transition-state theory on rev-vdW-DF2//r2SCAN+rVV10 run on bare ruthenium(0001), reaction Ru(acac)3 → Ru(acac)2* + acac* (Ru(acac)3 = tris(acetylacetonato)ruthenium) at a full inhibitor layer of bis(dimethylamino)dimethylsilane (bound by SiMe2(NMe2)2 → SiC6H17N2* + ½ H2; 1.9 per nm²), supercell area 1.57 nm², p_gas = 10 Pa (remark: not checked against measurements; a structure isn't fully relaxed; a surface atom is drawn up, over an unknown barrier; from a constrained structure, not a true saddle; the final products' energy is unknown; with estimated vibrations) finished: log10(net TOF / s⁻¹) at 150 °C, without competing reactions = -63.1, log10(net TOF / s⁻¹) at 250 °C, without competing reactions = -52.4, log10(net TOF / s⁻¹) at 350 °C, without competing reactions = -45.1
transition-state theory on HSE06-D3(BJ)//r2SCAN+rVV10 run on methylated a-SiO₂ representing SiOCH, with surface densities of 2.8 nm⁻² for Si-CH₃ and 1.4 nm⁻² for OH, reaction O-H* + Ru(acac)2(CO)2 → O-Ru(acac)(CO)2* + Hacac (Ru(acac)2(CO)2 = bis(acetylacetonato)dicarbonylruthenium) at a full inhibitor layer of acetic acid (bound by AcOH + OH* → C2H3O2* + H2O; 0.7 per nm²), supercell area 1.45 nm², p_gas = 10 Pa (remark: not checked against measurements; crowded by its periodic images; from a constrained structure, not a true saddle; one patch of a glass that a learned potential made; the slab may have a lower form; the top may be a constrained point on the way into the layer; with estimated vibrations) finished: log10(net TOF / s⁻¹) at 150 °C, without competing reactions = -15.5, log10(net TOF / s⁻¹) at 250 °C, without competing reactions = -13.1, log10(net TOF / s⁻¹) at 350 °C, without competing reactions = -11.5
transition-state theory on HSE06-D3(BJ)//r2SCAN+rVV10 run on amorphous HfO2 with 6.7 OH per nm², reaction O-[C3H9Si]* + Y(MeCp)3 → O-Y(MeCp)2* + [C3H9Si]MeCp (Y(MeCp)3 = tris(methylcyclopentadienyl)yttrium) at a full inhibitor layer of (dimethylamino)trimethylsilane (bound by SiMe3(NMe2) + H* → SiC3H9* + C2H7N; 2.5 per nm²), less one molecule per cell,, 1.19 nm² cell, gas at 10 Pa (remark: not checked against measurements; a higher saddle may lie on the way; a spectator ligand has slipped on or left its metal; one patch of a glass that a learned potential made; with estimated vibrations) finished: log10(net TOF / s⁻¹) at 150 °C, without competing reactions = -33.4, log10(net TOF / s⁻¹) at 250 °C, without competing reactions = -27.6, log10(net TOF / s⁻¹) at 350 °C, without competing reactions = -23.8
HSE06-D3(BJ)//r2SCAN+rVV10 run on non-crystalline Si₃N₄ with 4.3 surface NH₂ and 4.3 surface NH per square nanometer, reaction C4H11O3Si* + H2 → Si(nBu)(OH)3 + H* at a full inhibitor layer of butyltrihydroxysilane (bound by Si(nBu)(OH)3 + NH2* → SiC4H11O3* + NH3; 3.4 per nm²), 1.16 nm² supercell (remark: r2SCAN+rVV10 missed its lab check on layers' densities and losses; its edge-sharing tetrahedra may be unusually reactive; one patch of a glass that a learned potential made; the slab has a lower form) finished: ΔE‡ (from the adsorbed state) = 2.86 eV, transition-state energy relative to the separated reactants = 2.81 eV, ΔE, separated reactants → adsorbed products = 1.24 eV, energy of the separated products relative to the separated reactants = 2.47 eV, E_des of the gaseous product = 1.23 eV
transition-state theory on optB88-vdW//r2SCAN+rVV10 run on W(110) with a (2×1) overlayer of 0.5 ML O in threefold hollow sites, HfCl4 adsorbed on a full inhibitor layer of aniline (bound by aniline → C6H6N* + ½ H2; 3.5 per nm²), less one molecule per cell,, supercell area 1.70 nm², p_gas = 10 Pa (remark: not checked against measurements; the inhibitors move aside, over an unknown barrier; with estimated vibrations) finished: log₁₀ of the equilibrium fractional surface coverage of the undissociated molecule at 250 °C, reactions excluded = -5.7
transition-state theory on optB88-vdW//r2SCAN+rVV10 run on Mo(110) with a (2×1) overlayer of 0.5 ML O in threefold hollow sites, reaction HfCp(NMe2)3 → Hf(C5H5)(NMe2)2* + NMe2* (HfCp(NMe2)3 = (cyclopentadienyl)tris(dimethylamido)hafnium), supercell area 1.12 nm², p_gas = 10 Pa (remark: r2SCAN+rVV10 missed its lab check on sticking probabilities; a higher saddle may lie on the way; crowded by its periodic images; the product can fall back, so it assumes a further step that takes 1 s) finished: log10(net TOF / s⁻¹) at 150 °C, without competing reactions = 4.1, log10(net TOF / s⁻¹) at 250 °C, without competing reactions = 4.1
transition-state theory on optB88-vdW//r2SCAN+rVV10 run on bare rhodium(111), reaction RuO4 → RuO3* + O*, supercell area 0.99 nm², p_gas = 10 Pa (remark: r2SCAN+rVV10 missed its lab check on sticking probabilities; a bond of the adsorbed molecule is much longer than in the gas; a higher saddle may lie on the way; a lower path may exist; its electronic state is in doubt; r2SCAN+rVV10's magnetism here may be an artefact) finished: kB T² d ln k/dT for the reaction from the adsorbed state at 250 °C = 0.02 eV, base-10 logarithm of the unimolecular rate constant from the adsorbed state in s⁻¹ at 250 °C = 12.5
RPBE//r2SCAN+rVV10 run on bare cobalt(0001), H2O adsorbed on a full inhibitor layer of 3-hexyne (bound by hexyne → C6H9* + ½ H2; 3.4 per nm²), 1.47 nm² supercell (remark: r2SCAN+rVV10 missed its lab check on layers' densities and losses) finished: molecular adsorption energy, E(surface + molecule) − E(surface) − E(molecule) = 0.08 eV
transition-state theory on optB88-vdW//r2SCAN+rVV10 run on hydroxylated (-111) surface of monoclinic ZrO₂, with 4.5 bridging OH groups per nm², reaction Ru(cymene)(chd) → Ru(cymene)* + chd (Ru(cymene)(chd) = (1,3-cyclohexadiene)(p-cymene)ruthenium), supercell area 1.33 nm², p_gas = 10 Pa (remark: r2SCAN+rVV10 missed its lab check on sticking probabilities; a higher saddle may lie on the way; a lower path may exist; an approximate top, which may be no true saddle; crowded by its periodic images; other bonds change too) finished: log10(net TOF / s⁻¹) at 150 °C, without competing reactions = -13.5, log10(net TOF / s⁻¹) at 250 °C, without competing reactions = -11.0, log10(net TOF / s⁻¹) at 350 °C, without competing reactions = -9.3, log10(net TOF / s⁻¹) at 450 °C, without competing reactions = -8.1
optB88-vdW//r2SCAN+rVV10 run on amorphous MoO₃ with 4.1 OH/nm² (model of the native oxide on Mo), reaction [C4H9O3P]H* + Hf(NMe2)4 → [C4H9O3P]Hf(NMe2)3* + HNMe2 (Hf(NMe2)4 = tetrakis(dimethylamido)hafnium) at a full inhibitor layer of butylphosphonic acid (bound by BuPO3H2 + OH* → PC4H10O3* + H2O; 3.4 per nm²), 1.46 nm² supercell (remark: not checked against measurements; a chelated product may be lower; may be too low, as electrons probably enter the slab's coarsely sampled conduction band; one patch of a glass that a learned potential made) finished: ΔE, separated reactants → adsorbed products = -3.04 eV
rev-vdW-DF2//r2SCAN+rVV10 run on Si(100)-(2×1), with one H on each dimer atom, carrying the product of Si-H* + Ru(dmpd)2 → Si-Ru(dmpd)* + Hdmpd (with further changes of bonds), reaction RuH(dmpd)* + H2 → RuH2* + Hdmpd, 1.18 nm² supercell (remark: not checked against measurements; a higher saddle may lie on the way; includes a rearrangement of the surface; other bonds change too; the precursor's own reaction is doubtful) finished: ΔE‡ (from the adsorbed state) = 0.98 eV
r2SCAN+rVV10 run on clean (100)-oriented TiN surface, reaction Mo(cht)(CO)3 → Mo(cht)(CO)2* + CO* (Mo(cht)(CO)3 = tricarbonyl(cycloheptatriene)molybdenum) at a full inhibitor layer of trimethoxy(propyl)silane (bound by Si(nPr)(OMe)3 → SiC5H13O2* + CH3O*; 1.7 per nm²), 1.78 nm² supercell finished: Bader charge on the reacting Ti atom in the transition state = 1.83 e, Bader charge on the reacting Mo atom in the transition state = 1.34 e, Bader charge on the reacting C atom in the transition state = 0.88 e
optB88-vdW//r2SCAN+rVV10 run on bare copper(111), reaction [C4H9S]* + Cu(hfac)2 → hfac* + [C4H9S]Cu(hfac) (Cu(hfac)2 = bis(hexafluoroacetylacetonato)copper) at a full inhibitor layer of butanethiol (bound by BuSH → C4H9S* + ½ H2; 6.1 per nm²), less one molecule per cell,, 1.48 nm² supercell (remark: not checked against measurements; a surface atom is drawn up, over an unknown barrier; from a constrained structure, not a true saddle; the adsorbed precursor is ionized, so this holds only at about one per cell) finished: ΔE‡ (from the adsorbed state) = 2.06 eV
transition-state theory on rev-vdW-DF2//r2SCAN+rVV10 run on wurtzite CoO(0001) with 5.7 bridging OH per nm² (a model of native cobalt oxide), reaction OH* + EtOH → OEt* + H2O (EtOH = ethanol), supercell area 1.40 nm², p_gas = 10 Pa (remark: this method missed its lab check on sticking probabilities; an upper limit; no saddle was found; this method nearly closes the oxide's gap) finished: log10 of the probability of reaction per gas-surface collision at 250 °C = 0.0
transition-state theory on HSE06-D3(BJ)//r2SCAN+rVV10 run on OH-passivated 4H-SiC(0001) (one Si–OH bond per topmost Si), reaction O-H* + Hf(NEtMe)4 → O-Hf(NEtMe)3* + HNEtMe (Hf(NEtMe)4 = tetrakis(ethylmethylamido)hafnium), supercell area 1.80 nm², p_gas = 10 Pa (remark: r2SCAN+rVV10 missed its lab check on sticking probabilities; on the hexagonally stacked one of this polytype's two terraces) finished: kB T² d ln k/dT for the reaction from the adsorbed state at 250 °C = 0.10 eV, base-10 logarithm of the unimolecular rate constant from the adsorbed state in s⁻¹ at 250 °C = 11.4, log10(k_rev/s⁻¹) at 250 °C = 10.5, log10 of the probability of reaction per gas-surface collision at 250 °C = -1.2
r2SCAN+rVV10 run on AlN(0001), with NH2 on three in four of the top Al atoms and NH3 on the rest, carrying the product of N-H* + Ru(EtCp)(dmpd) → N-Ru(EtCp)* + Hdmpd, reaction Ru(EtCp)* + H2 → RuH* + EtCpH, 1.00 nm² supercell (remark: not checked against measurements; a lower path may exist; a structure isn't fully relaxed; the polar slab has an unscreened field; the precursor's own reaction is doubtful; the saddle covers only part of the step; the saddle may be that of another motion) finished: ΔE‡ (from the adsorbed state) = 2.09 eV, transition-state energy relative to the separated reactants = 1.97 eV
transition-state theory on rev-vdW-DF2//r2SCAN+rVV10 run on unpassivated (010)-oriented NiSi (Pnma axes, with b the smallest lattice constant), reaction Hf(NMe2)4 → Hf(NMe2)3* + NMe2* (Hf(NMe2)4 = tetrakis(dimethylamido)hafnium) at a full inhibitor layer of aniline (bound by aniline → C6H6N* + H*; 2.7 per nm²), supercell area 1.13 nm², p_gas = 10 Pa (remark: not checked against measurements; from a constrained structure, not a true saddle; the slab has a lower form; with estimated vibrations) finished: base-10 logarithm of the unimolecular rate constant from the adsorbed state in s⁻¹ at 250 °C = -18.2
transition-state theory on r2SCAN+rVV10 run on disordered RuO2 layer on Ru(0001), with 3.8 OH per nm² (a model of ruthenium's native oxide), MoCl5 adsorbed on a full inhibitor layer of aniline (bound by aniline + OH* → C6H6N* + H2O; 3.8 per nm²), 1.57 nm² cell, gas at 10 Pa (remark: not checked against measurements; one patch of a glass that a learned potential made; the adsorbed precursor is ionized, so this holds only at about one per cell; with estimated vibrations) finished: log₁₀ of the equilibrium fractional surface coverage of the undissociated molecule at 400 °C, reactions excluded = -5.4
rev-vdW-DF2//r2SCAN+rVV10 run on bare (001) surface of tetragonal β-Mo₂N-type W₂N, bis(ethylcyclopentadienyl)ruthenium adsorbed on a full inhibitor layer of (dimethylamino)trimethylsilane (bound by SiMe3(NMe2) → SiC5H14N* + ½ H2; 2.0 per nm²), 1.46 nm² supercell (remark: not checked against measurements; its electronic state is in doubt; the slab has a lower form) finished: molecular adsorption energy, E(surface + molecule) − E(surface) − E(molecule) = -0.91 eV
rev-vdW-DF2//r2SCAN+rVV10 run on bare Ir(111), reaction Ru(EtCp)2 → C14H17Ru* + H* (by C-H scission; Ru(EtCp)2 = bis(ethylcyclopentadienyl)ruthenium), 1.02 nm² cell (remark: not checked against measurements) finished: reaction energy before product desorption, relative to the separated reactants, with the surface annealed = -2.24 eV